Calculated properties

Task: estimate the r2SCAN result for Na(ClO2)F2 (space group Cmcm).
Answer: modulus of elasticity in shear 9.5 GPa, Young's modulus E 25.3 GPa, Poisson coefficient 0.33, crystallographic density D_x 2.36 g/cm³, incompressibility K 20.8 GPa and universal anisotropy 3.4

Task: estimate the r2SCAN result for BaSr₂CaCu intermetallic (space group P4/mmm, tetragonal).
Answer: modulus of elasticity in shear 9.7 GPa, Young's modulus E 24.6 GPa, Poisson coefficient 0.26, crystallographic density D_x 3.07 g/cm³, incompressibility K 17.2 GPa and universal anisotropy 0.01

Q: What does r2SCAN give for Zr2CuGe2 (space group C2/m)?
A: The modulus of elasticity in shear is 80.9 GPa, the Young's modulus E is 204 GPa, the Poisson coefficient is 0.26, the crystallographic density D_x is 7.55 g/cm³, the incompressibility K is 141 GPa and the universal anisotropy is 0.30.

Task: estimate the r²SCAN+rVV10 result for Ag2AuGeTe4 (space group I-42m).
Answer: modulus of elasticity in shear 11.8 GPa, Young's modulus E 32.9 GPa, Poisson coefficient 0.40, crystallographic density D_x 6.85 g/cm³, incompressibility K 53.0 GPa and universal anisotropy 1.1

In experiments on La (P63/mmc), the Poisson's ratio is 0.29 (polycrystal, 298 K) and the bulk modulus is 24.3 GPa (298 K, isothermal). In experiments on La (dhcp, P63/mmc), the shear modulus is 14.9 GPa. In experiments on La (hexagonal, P63/mmc), the Young's modulus is 37 GPa. In experiments on La (phase not stated), the density is 6.15 g/cm³ (293 K, one allotrope, not named).
Q: What does r2SCAN give for lanthanum metal (space group R3̄m, rhombohedral)?
A: The modulus of elasticity in shear is 14.1 GPa, the Young's modulus E is 35.4 GPa, the Poisson coefficient is 0.25, the crystallographic density D_x is 6.15 g/cm³, the incompressibility K is 23.9 GPa and the universal anisotropy is 0.37.

Q: What does r2SCAN give for NiGa2Se4 (space group P1)?
A: The modulus of elasticity in shear is 18.9 GPa, the Young's modulus E is 49.3 GPa, the Poisson coefficient is 0.31, the crystallographic density D_x is 5.13 g/cm³, the incompressibility K is 41.8 GPa and the universal anisotropy is 1.5.

Task: estimate the r2SCAN result for the dysprosium silver silicide DyAgSi (space group P6̄2m, hexagonal).
Answer: modulus of elasticity in shear 60.0 GPa, Young's modulus E 149 GPa, Poisson coefficient 0.24, crystallographic density D_x 8.34 g/cm³, incompressibility K 96.5 GPa and universal anisotropy 0.14

Task: estimate the r²SCAN+rVV10 result for the calcium tin selenide CaSn₃Se₄ (space group Pm, monoclinic).
Answer: modulus of elasticity in shear 21.0 GPa, Young's modulus E 53.6 GPa, Poisson coefficient 0.27, crystallographic density D_x 5.50 g/cm³, incompressibility K 38.5 GPa and universal anisotropy 2.2

Measurements on Ba2SiO4 (Pnma) find a density of 5.4 g/cm³.
Task: estimate the r2SCAN result for β-K2SO4-type dibarium silicate.
Answer: modulus of elasticity in shear 37.8 GPa, Young's modulus E 97.9 GPa, Poisson coefficient 0.30, crystallographic density D_x 5.44 g/cm³, incompressibility K 79.1 GPa and universal anisotropy 0.44

Q: What does r²SCAN+U give for MgVP₂O₇ (space group P2₁/c, monoclinic)?
A: The modulus of elasticity in shear is 64.1 GPa, the Young's modulus E is 164 GPa, the Poisson coefficient is 0.28, the crystallographic density D_x is 3.35 g/cm³, the incompressibility K is 124 GPa and the universal anisotropy is 0.77.

Q: What does r2SCAN give for the yttrium silver germanide Y₃Ag₄Ge₄ (space group Immm, orthorhombic)?
A: The modulus of elasticity in shear is 52.9 GPa, the Young's modulus E is 134 GPa, the Poisson coefficient is 0.26, the crystallographic density D_x is 7.42 g/cm³, the incompressibility K is 94.5 GPa and the universal anisotropy is 0.17.

Task: estimate the r2SCAN result for Y₂Ni₃Ga₄Al intermetallic (space group P4̄m2, tetragonal).
Answer: modulus of elasticity in shear 42.4 GPa, Young's modulus E 113 GPa, Poisson coefficient 0.33, crystallographic density D_x 6.61 g/cm³, incompressibility K 113 GPa and universal anisotropy 0.25

Task: estimate the r2SCAN result for the strontium ruthenium boride SrRu₂B₂ (space group I4/mmm, tetragonal).
Answer: modulus of elasticity in shear 47.2 GPa, Young's modulus E 123 GPa, Poisson coefficient 0.30, crystallographic density D_x 6.17 g/cm³, incompressibility K 93.4 GPa and universal anisotropy 4.0

Q: What does r2SCAN give for the barium lanthanum oxide Ba₅LaO₆ (space group C2/m, monoclinic)?
A: The modulus of elasticity in shear is 39.8 GPa, the Young's modulus E is 103 GPa, the Poisson coefficient is 0.29, the crystallographic density D_x is 6.25 g/cm³, the incompressibility K is 80.8 GPa and the universal anisotropy is 0.02.

Q: What does r²SCAN+rVV10 give for Sr2LaSb2 (space group P-3m1)?
A: The modulus of elasticity in shear is 17.0 GPa, the Young's modulus E is 44.4 GPa, the Poisson coefficient is 0.30, the crystallographic density D_x is 4.96 g/cm³, the incompressibility K is 36.9 GPa and the universal anisotropy is 2.1.

Q: What does r2SCAN give for Y2ScPtAu2In3 (space group Amm2)?
A: The modulus of elasticity in shear is 42.7 GPa, the Young's modulus E is 112 GPa, the Poisson coefficient is 0.32, the crystallographic density D_x is 9.85 g/cm³, the incompressibility K is 100 GPa and the universal anisotropy is 1.7.